Computed values

transition-state theory on ωB97M-V//r2SCAN+rVV10 predicts that the reaction O-[C3H9Si]* + HfCp(OMe)3 → O-Hf(C5H5)(OMe)2* + [C3H9Si]OMe (HfCp(OMe)3 = (cyclopentadienyl)trimethoxohafnium) at a full inhibitor layer of (dimethylamino)trimethylsilane (bound by SiMe3(NMe2) + H* → SiC3H9* + C2H7N; 2.5 per nm²) on amorphous HfO₂ with 6.7 OH/nm² (surface cell area 1.19 nm², p = 10 Pa) (remark: not checked against measurements; from a constrained structure, not a true saddle; one patch of a glass that a learned potential made; the separated products may be too high; with estimated vibrations) has a log10 of the net turnover frequency in s⁻¹ at 150 °C, neglecting competing reactions of -8.9, a log10 of the net turnover frequency in s⁻¹ at 250 °C, neglecting competing reactions of -8.6 and a log10 of the net turnover frequency in s⁻¹ at 350 °C, neglecting competing reactions of -8.4.